DFT results

| compound | space group | theory | remark | hole effective mass (harmonic mean over directions) [m_e] |
|---|---|---|---|---|
| PbZnS2 | R-3m | r2SCAN+rVV10 | doubtful: the gap is so narrow that the bands may be inverted | 0.325 |